Crystal & Space group & Case & Functional & Result & experimental value \\
\hline
Bi$_2$Cu(SeO$_3$)$_4$ (100) & P2$_1$/c & - & r2SCAN & surface energy per unit area 0.38 J m⁻² & - \\
Al$_4$GeC$_4$ & P6$_3$mc & - & r2SCAN+rVV10 & E$_f$ -0.06 eV atom⁻¹ & - \\
calcite-type FeBO$_3$ & R-3c & j: 0.5, double counting: following, bands: pbesol, kelvin: 600, wavelength: 633 & PBEsol+DMFT at 600 K with J = 0.5 eV and no U on the anions, paramagnetic, at long wavelengths & long-wavelength refractive index from DMFT 3.13 & FeBO3 (calcite type, R-3c): refractive index = 2.1 (single crystal, at 525 nm) \\
SrCaYRuO6 & P21 & temperature: 300 & Boltzmann equation in r2SCAN & ⟨Γ/ω⟩ (phonon BTE, r2SCAN, 300 K) 2.70 %; fraction of the phonon thermal conductivity carried by interband tunneling at 300 K (r2SCAN BTE) 17.00 % & - \\
Zr$_3$ON & C2/m & spin-restricted & r2SCAN+rVV10 & E$_f$ -1.97 eV atom⁻¹ & - \\
ScTi5N4 & C2/m & - & r2SCAN & electrical resistivity of a square nanowire 8 nm wide at 300 K (r2SCAN, with any SOC correction) 30.8 μΩ cm; r2SCAN Drude scattering time τ of electrons at 300 K, including any SOC correction 13.1 fs; phonon-limited resistivity at 77 K from the Ziman formula (r2SCAN, including any spin-orbit correction) 2.91 μΩ cm; Drude plasma frequency from r2SCAN, SOC-corrected where applicable 3.06 eV; phonon-limited TCR at 300 K (r2SCAN, including any SOC correction) 0.451 % per K; resistivity along the most resistive direction divided by that along the least resistive (r²SCAN, any spin-orbit correction included) 3.44 & - \\
huntite-type YGa$_3$(BO$_3$)$_4$ & - & - & r2SCAN+rVV10 & E$_f$ -2.64 eV atom⁻¹ & - \\
Bi$_3$ScSe$_6$ & P2$_1$/m & temperature: 300, bands: hse06, doping: 19 & Boltzmann transport at a constant relaxation time (r2SCAN's bands fitted to HSE06's, with spin-orbit coupling) & CRTA Seebeck coefficient α at 300 K for 10¹⁹ cm⁻³ electron doping -271 μV/K; conductivity effective mass m*$_c$ for 10¹⁹ cm⁻³ n-type doping at 300 K 0.52 mₑ; complexity factor at 300 K under 10¹⁹ cm⁻³ electron doping 1.9; maximum n-type power factor at 300 K (τ = 10 fs) 6.7 μW/(cm K²); peak thermoelectric power factor (PF) for electrons along the most favorable axis at 300 K with a constant relaxation time of 10 fs 14.8 μW/(cm K²); ratio of the maximum n-type power factor along the best axis to the worst-axis power factor at the same carrier concentration and 300 K 22.6 & - \\
half-Heusler ZrCoBi & - & - & HSE06 & theoretical smallest valence-to-conduction band separation at the same k-point 2.31 eV & - \\
V$_4$Zn$_5$ (110) & I4/mmm & - & r2SCAN & surface energy per unit area 1.66 J m⁻² & - \\
Bi4O4Se3 & Amm2 & - & G0W0 from r2SCAN & theoretical smallest direct gap from G₀W₀, neglecting the electron–hole interaction 1.87 eV & - \\
Li$_2$FeSiS$_4$ & Pmn2$_1$ & - & r2SCAN & G 20 GPa; modulus of elasticity 53 GPa & - \\
NiGeTeO$_6$ & P312 & start: r²SCAN & spin-polarised G0W0 from r2SCAN & energy of the lowest unoccupied d state above the CBM (G0W0 from r2SCAN) 1.25 eV & - \\
scheelite-type ScVO$_4$ (001) & I4$_1$/a & - & r2SCAN & E$_{vac}$ − E$_{VBM}$ 8.12 eV & - \\
Ga$_2$Hf$_5$N$_3$ & R-3m & compare: mixture & LDA & LDA equilibrium volume 14.00 Å³ per atom; LDA-calculated formation enthalpy ΔH$_f$ at 0 K -1.486 eV atom⁻¹ & - \\
CuIn$_2$PS$_2$ & I-4m2 & - & rev-vdW-DF2 & atomic volume 23.0 Å³ per atom & - \\
Zr$_2$ZnAl$_3$ & P6$_3$/mmc & - & r2SCAN+rVV10 & width of the photon-energy interval showing hyperbolic behaviour 0.00 eV; C* 1; CIE L* 78; a* 0.00; CIE b* 1; smallest eigenvalue of the plasma frequency tensor 2.56 eV & - \\
Pd$_2$Zn & I4/mmm & - & r2SCAN with the coupling to phonons & electronic heat capacity coefficient calculated with r2SCAN, after any correction for spin-orbit interaction 2.33 mJ/(mol K²) & - \\
SnB4O7 & Pmn21 & - & Slack's formula on r2SCAN's elastic constants & lattice thermal conductivity estimated with the Slack equation at 300 K 28.49 W/m·K & - \\
ZnAlCrO$_4$ & Imma & - & r2SCAN+U & Λ$_{50}$ (r2SCAN+U phonon BTE, 300 K) 148.9 nm; 4-phonon to total scattering rate ratio τ$_{4ph}$⁻¹/τ$_{tot}$⁻¹ for heat-carrying modes (phonon BTE, r2SCAN+U, 300 K) 3.0 % & - \\
Sr$_2$RuNbO$_6$ & I4/m & - & r2SCAN & site magnetic moment (max.) 0.63 μ_B; spontaneous magnetization 0.09 T; magnitude of the spin polarisation P at the Fermi energy 100 %; ferromagnetic stabilization energy relative to the lowest competing magnetic order 39 meV per magnetic atom & - \\
Na$_3$AgS$_2$ & R-3c & - & HSE06 & magnetic moment 0.00 μ_B/atom & - \\
beta-MoB & Cmcm & - & r2SCAN & width of the photon-energy interval showing hyperbolic behaviour 0.00 eV; C* 5; CIE L* 80; a* 1; CIE b* 4; smallest eigenvalue of the plasma frequency tensor 6.12 eV & - \\
delafossite CuRhO2 & R-3m & - & the Bethe-Salpeter equation for an X-ray absorption spectrum (on r2SCAN's bands) & BSE-calculated cross-section σ at the first peak of the oxygen K-edge NEXAFS spectrum 3.43 Mb & - \\